DFT results

Crystal & Space group & Method & Remark & Energy relative to the P4mm ordering [meV atom⁻¹] \\
\hline
ordered ReAl$_{0.5}$Ga$_{0.5}$Si & P2$_1$/m & HSE06 & - & 3.469 \\
Nb$_2$ScLuSi$_2$ & P2$_1$/m & r2SCAN+SOC & doubtful: it includes the strain energy of another functional's geometry & -4.045 \\